r2SCAN meta-GGA run on InGaZnO4 quenched into the amorphous state at 270 K ps⁻¹, O atom (bonded to 1 In, 1 Ga and 1 Zn; 3.71 Å from the defect) at an O vacancy holding one H (charge -1; as H on metal; the missing O was bonded to 2 In, 1 Ga and 1 Zn; nearest metals In at 1.9 Å, Ga at 1.9 Å, Zn at 2.0 Å, In at 2.7 Å and Ga at 3.6 Å) (remark: not checked against measurements; a learned potential made the glass; it may ionize in a larger cell; metals trap two of the electrons, and in HSE06 such forms are almost never as stable as charge +1; without the cell's charged background, about 0.2 eV higher per unit of positive charge; with the core hole its sign may differ) finished: initial-state ΔBE(O 1s) vs. the O mean in the defect-free film = 0.35 eV, initial-state O 1s core-level binding energy shift relative to the same atom in the defect-free structure = 0.08 eV
r2SCAN meta-GGA run on amorphous Ga-Zn oxide (Ga:Zn = 1:2), O atom (of a hydroxyl; neighbours Zn at 1.93 Å (which has 4 O), Zn at 2.01 Å (4 O); H at 0.970 Å; 0.97 Å from the defect) at interstitial H (charge +1; as a hydroxyl; nearest metals Zn at 2.5 Å, Zn at 2.7 Å, Zn at 2.8 Å, Ga at 2.8 Å and Ga at 3.1 Å) (remark: not checked against measurements; a learned potential made the glass; includes a lasting rearrangement of the glass; without the cell's charged background, about 0.2 eV higher per unit of positive charge; with the core hole its sign may differ) finished: initial-state ΔBE(O 1s) vs. the O mean in the defect-free film = -0.14 eV, initial-state O 1s core-level binding energy shift relative to the same atom in the defect-free structure = 0.38 eV
r2SCAN meta-GGA run on amorphous In-Zn oxide (In:Zn = 1:5), O atom (bonded to 4 Zn; 3.52 Å from the defect) at an O vacancy holding one H (charge +1; as H on metal; the missing O was bonded to 1 In and 3 Zn; nearest metals Zn at 1.9 Å, Zn at 2.0 Å, In at 2.4 Å, Zn at 2.8 Å and Zn at 3.1 Å) (remark: not checked against measurements; a learned potential made the glass; without the cell's charged background, about 0.2 eV higher per unit of positive charge; with the core hole its sign may differ) finished: initial-state ΔBE(O 1s) vs. the O mean in the defect-free film = 0.76 eV, initial-state O 1s core-level binding energy shift relative to the same atom in the defect-free structure = 0.38 eV
r2SCAN meta-GGA run on amorphous In-Ga-Zn-O (In:Ga:Zn = 3:1:2), O atom (bonded to 3 In and 1 Zn; 3.22 Å from the defect) at an O vacancy (charge 0; the missing O was bonded to 2 In and 1 Ga; nearest metals In at 1.5 Å, In at 1.6 Å, Ga at 2.9 Å, Ga at 3.1 Å and In at 3.4 Å) (remark: not checked against measurements; a learned potential made the glass; it may ionize in a larger cell; includes a lasting rearrangement of the glass; with the core hole its sign may differ) finished: initial-state ΔBE(O 1s) vs. the O mean in the defect-free film = -0.22 eV, initial-state O 1s core-level binding energy shift relative to the same atom in the defect-free structure = -0.30 eV